{"formula": "isolated slab with 6 metal-atom layers built from bulk P21/c ZrO2 in the (010) orientation", "case": "with 2 HCl taken up on each face per 27 Å² cell", "xc": "HSE06 on r2SCAN+rVV10 geometries", "remark": "not checked against measurements", "surface energy (mean of both faces, relative to the crystal and free HCl at 0 K) [J/m2]": -0.1, "total energy referenced to the bulk monoclinic (P21/c) crystal and isolated HCl molecules at T = 0 K [meV per cation]": -17.3, "mean HCl uptake energy per molecule, relative to the adsorbate-free film (negative if downhill) [eV]": -1.136}
{"formula": "isolated slab with 5 metal-atom layers built from bulk P21/c Hf0.5Zr0.5O2 in the (-111) orientation", "case": "Hf and Zr in alternate planes, with 4 × (O added as a peroxide) on each face per 44 Å² cell", "xc": "r2SCAN on r2SCAN+rVV10 geometries", "remark": "not checked against measurements", "surface energy (mean of both faces, relative to the crystal and free O2 at 0 K) [J/m2]": 2.2, "total energy referenced to the bulk monoclinic (P21/c) crystal and isolated O2 molecules at T = 0 K [meV per cation]": 600.2, "energy change on O2 uptake by the bare film to form peroxide, per oxygen atom added (negative if favored) [eV]": 0.680, "magnitude of the vacuum-level offset between the two faces [eV]": 0.05}